Calculated properties

AcRePO (P4/nmm) by r2SCAN -> DOS at the Fermi level (SOC included) 0.35 per eV per atom
AgSnP₁₄ (Pnma) by r2SCAN -> DOS at the Fermi level (SOC included) 0.25 per eV per atom
CaPd12Bi3 (P4/mmm) by r2SCAN -> DOS at the Fermi level (SOC included) 0.36 per eV per atom
HfPdAu (I4mm) by r2SCAN -> DOS at the Fermi level (SOC included) 0.34 per eV per atom
MnSbTe₃ (Pnma) by r2SCAN+rVV10 -> DOS at the Fermi level (SOC included) 0.26 per eV per atom
Nb2W5 (R-3m) by r2SCAN -> DOS at the Fermi level (SOC included) 0.39 per eV per atom, binding energy per atom relative to free atoms (SOC included) 7.29 eV per atom
Zr5TaGe4 (P4/m) by r2SCAN -> DOS at the Fermi level (SOC included) 0.60 per eV per atom
Nb₂WFe (P4/mmm) by r2SCAN -> DOS at the Fermi level (SOC included) 0.71 per eV per atom, binding energy per atom relative to free atoms (SOC included) 6.19 eV per atom